Simulation summary

isolated neutral V–Fe atom pair, for the lowest-energy unrestricted determinant found | scalar-relativistic r2SCAN | ⟨S**2⟩ at r = 0.2 Å 8.76 | ⟨S**2⟩ at r = 0.25 Å 0.76 | ⟨S**2⟩ at r = 0.3 Å 0.76 | ⟨S**2⟩ at r = 0.35 Å 0.76 | ⟨S**2⟩ at r = 0.4 Å 0.76 | ⟨S**2⟩ at r = 0.45 Å 3.76
isolated neutral Ca–As atom pair, for the lowest-energy unrestricted determinant found | scalar-relativistic r2SCAN | ⟨S**2⟩ at r = 1.1 Å 0.75 | ⟨S**2⟩ at r = 1.2 Å 0.75 | ⟨S**2⟩ at r = 1.3 Å 0.75 | ⟨S**2⟩ at r = 1.4 Å 0.75 | ⟨S**2⟩ at r = 1.5 Å 0.75 | ⟨S**2⟩ at r = 1.6 Å 0.75
isolated neutral In–Re atom pair, for the lowest-energy unrestricted determinant found | scalar-relativistic r2SCAN | ⟨S**2⟩ at r = 0.9 Å 2.01 | ⟨S**2⟩ at r = 1 Å 2.01 | ⟨S**2⟩ at r = 1.1 Å 2.01 | ⟨S**2⟩ at r = 1.2 Å 2.01 | ⟨S**2⟩ at r = 1.3 Å 0.00 | ⟨S**2⟩ at r = 1.4 Å 2.07
isolated neutral Ar–In atom pair, for the lowest-energy unrestricted determinant found | scalar-relativistic r2SCAN | ⟨S**2⟩ at r = 3.25 Å 0.76
isolated neutral C–S atom pair, for the lowest-energy unrestricted determinant found | scalar-relativistic r2SCAN | ⟨S**2⟩ at r = 0.8 Å 0.00 | ⟨S**2⟩ at r = 0.9 Å 0.00 | ⟨S**2⟩ at r = 1 Å 0.00 | ⟨S**2⟩ at r = 1.1 Å 0.00 | ⟨S**2⟩ at r = 1.2 Å 0.00 | ⟨S**2⟩ at r = 1.3 Å 0.00
isolated neutral Cd–Te atom pair, for the lowest-energy unrestricted determinant found | scalar-relativistic r2SCAN | ⟨S**2⟩ at r = 1.4 Å 0.00 | ⟨S**2⟩ at r = 1.5 Å 0.00 | ⟨S**2⟩ at r = 1.6 Å 0.00 | ⟨S**2⟩ at r = 1.8 Å 0.00 | ⟨S**2⟩ at r = 2 Å 0.00 | ⟨S**2⟩ at r = 2.2 Å 0.00
an isolated pair of neutral Fe and Pb atoms, lowest electronic state found, spin-unrestricted | scalar-relativistic r2SCAN | ⟨S**2⟩ at r = 1.4 Å 2.57 | ⟨S**2⟩ at r = 1.5 Å 2.49 | ⟨S**2⟩ at r = 1.6 Å 2.48 | ⟨S**2⟩ at r = 1.8 Å 2.62 | ⟨S**2⟩ at r = 2 Å 2.94 | ⟨S**2⟩ at r = 2.2 Å 3.19
isolated neutral S–Sc atom pair, for the lowest-energy unrestricted determinant found | scalar-relativistic r2SCAN | ⟨S**2⟩ at r = 1.6 Å 0.75 | ⟨S**2⟩ at r = 1.8 Å 0.75 | ⟨S**2⟩ at r = 2 Å 0.75
isolated neutral Al–Ti atom pair, for the lowest-energy unrestricted determinant found | scalar-relativistic r2SCAN | ⟨S**2⟩ at r = 1 Å 8.86 | ⟨S**2⟩ at r = 1.1 Å 1.02 | ⟨S**2⟩ at r = 1.2 Å 0.82 | ⟨S**2⟩ at r = 1.3 Å 0.80 | ⟨S**2⟩ at r = 1.4 Å 0.80 | ⟨S**2⟩ at r = 1.5 Å 0.77
isolated neutral Cr–Ga atom pair, for the lowest-energy unrestricted determinant found | scalar-relativistic r2SCAN | ⟨S**2⟩ at r = 0.25 Å 0.75 | ⟨S**2⟩ at r = 0.3 Å 0.76 | ⟨S**2⟩ at r = 0.35 Å 0.76 | ⟨S**2⟩ at r = 0.4 Å 0.75 | ⟨S**2⟩ at r = 0.45 Å 0.75 | ⟨S**2⟩ at r = 0.5 Å 0.78
isolated neutral Ru–In atom pair, for the lowest-energy unrestricted determinant found | scalar-relativistic r2SCAN | ⟨S**2⟩ at r = 0.8 Å 0.75 | ⟨S**2⟩ at r = 0.9 Å 0.75 | ⟨S**2⟩ at r = 1 Å 0.76 | ⟨S**2⟩ at r = 1.1 Å 0.90 | ⟨S**2⟩ at r = 1.2 Å 0.82 | ⟨S**2⟩ at r = 1.3 Å 0.77
isolated neutral N–Hf atom pair, for the lowest-energy unrestricted determinant found | scalar-relativistic r2SCAN | ⟨S**2⟩ at r = 0.5 Å 3.76 | ⟨S**2⟩ at r = 0.6 Å 3.75 | ⟨S**2⟩ at r = 0.7 Å 3.75 | ⟨S**2⟩ at r = 0.8 Å 3.75 | ⟨S**2⟩ at r = 0.9 Å 1.13 | ⟨S**2⟩ at r = 1 Å 0.75